Calculated properties

1. B8O (P21/m): DFT-r2SCAN electron effective mass along [010] 0.89 mₑ, conduction-band effective mass at 2° from the a axis 1.3 mₑ, electron effective mass at 2° from the normal to the ab plane 34 mₑ
2. KVAsI6 (P312): r2SCAN+U+rVV10 me* in the ab plane 1.6 mₑ, conduction-band effective mass along c 0.93 mₑ
3. YCuTe2 (P-421m, tetragonal): r2SCAN+rVV10 me* in the ab plane 0.66 mₑ, conduction-band effective mass along c 0.43 mₑ
4. Ca2Ag3RuO6 (C2/m, monoclinic): DFT-r2SCAN effective electron mass in the a direction 1.7 mₑ, electron effective mass along [010] 1.9 mₑ, me* (⊥ ab) 4.5 mₑ
5. BaSrFe4O8 (Imm2): r2SCAN+U effective electron mass in the a direction 12 mₑ, conduction-band effective mass along c 13 mₑ
6. NaBa3SbO6 (R-3c, rhombohedral): DFT-r2SCAN me* in the ab plane 0.51 mₑ, conduction-band effective mass along c 0.37 mₑ
7. Cs2SrEuBi2 (P-4m2, tetragonal): r2SCAN+rVV10 me* in the ab plane 0.23 mₑ, conduction-band effective mass along c 0.30 mₑ
8. YbBPO5 (P3221, trigonal): DFT-r2SCAN me* in the ab plane 0.49 mₑ, conduction-band effective mass along c 0.45 mₑ
9. Cs3Bi2P3S12 (P21/c, monoclinic): r2SCAN+rVV10 electron effective mass along [010] 0.50 mₑ
10. Cs4Fe2O5 (C2/c, monoclinic): r2SCAN+U electron effective mass at 3° from [101] 0.86 mₑ, electron effective mass along [10−1] 1.3 mₑ, electron effective mass along [010] 3.6 mₑ
11. BaHoAgSe2S (Cmcm, orthorhombic): r2SCAN+rVV10 effective electron mass in the a direction 0.37 mₑ, electron effective mass along [010] 0.78 mₑ, conduction-band effective mass along c 0.94 mₑ
12. Cs3In2F9 (P-3m1, trigonal): DFT-r2SCAN me* in the ab plane 0.52 mₑ, conduction-band effective mass along c 1.1 mₑ
13. CaPbLa2O6 (R3): DFT-r2SCAN me* in the ab plane 1.0 mₑ, conduction-band effective mass along c 0.73 mₑ
14. AcGeRuO6 (P-31c, trigonal): DFT-r2SCAN me* in the ab plane 2.8 mₑ, conduction-band effective mass along c 29 mₑ
15. MnAl2O4 (manganese aluminate) (Imma, orthorhombic): r2SCAN+U effective electron mass in the a direction 0.36 mₑ, electron effective mass along [010] 0.38 mₑ, conduction-band effective mass along c 0.39 mₑ
16. CrV(PO4)2F2 (P-1): r2SCAN+U conduction-band effective mass at 6° from the a axis 3.3 mₑ, effective mass of electrons (25° from the normal to the a–c plane) 6.4 mₑ, electron effective mass at 10° from [01−1] 11 mₑ